At the r²SCAN ΔSCF on HSE06 geometries level, an added P atom (bonded to 1 O at 1.61 Å and 2 Ge at 2.39 to 2.40 Å; 0.6 Å into the Ge from the interface) at a Ge dangling bond (backed by two Ge and one O) with P in place of the Ge (charge 0; 0.6 Å into the Ge from the interface) in a stack of SiO2-covered Ge(001) (remark: atoms' shifts narrowly missed their lab check; one small model of the interface) shows a Ge-VBM-referenced P 2p3/2 binding energy Eb with single-line calibration to experiment of 130.15 eV. According to r²SCAN ΔSCF on r²SCAN+rVV10 geometries, a surface P atom (bonded to 3 In, and to Si of the adsorbate; 0.4 Å below the adsorbate-free surface's top heavy atom) beside reacted Si2Cl6 (split into Cl5Si2 (on P) and Cl (on In)) on clean (110) surface of InP (coverage 0.68 × 10¹⁴ cm⁻²) (remark: its lab check passed, but had no case like this; other products may be lower) has a P 2p3/2 binding energy (referenced to the vacuum level of the adsorbate-free surface, calibrated to one measured line) of 133.92 eV, a XPS chemical shift of P 2p3/2 from the substrate component of 0.60 eV, a P 2p3/2 XPS shift due to initial-state effects, measured from the substrate's own peak of 0.24 eV and a final-state contribution to the P 2p3/2 core-level shift relative to the substrate peak of 0.36 eV. According to PBEsol ΔSCF on r²SCAN+rVV10 geometries, a P atom (in C4H10O3P; bonded to 3 O and C) of reacted BuPO3H2 (split into C4H10O3P (on Ti) and H (on Ti)) on clean (100) surface of TiN (coverage 0.56 × 10¹⁴ cm⁻²) (remark: its lab check passed, but had no case like this; other products may be lower; the hole is probably overscreened in this small cell) has an EB(P 2p3/2) (EF = 0, calibrated to one experimental line) of 133.17 eV. At the r²SCAN ΔSCF on r²SCAN+rVV10 geometries level, a P atom (bonded to 3 H, and to Cu of the surface) of intact adsorbed PH3 on adsorbate-free Cu(100) (coverage 0.99 × 10¹⁴ cm⁻²) (remark: its lab check passed, but had no case like this) shows an EB(P 2p3/2) (EF = 0, calibrated to one experimental line) of 131.10 eV.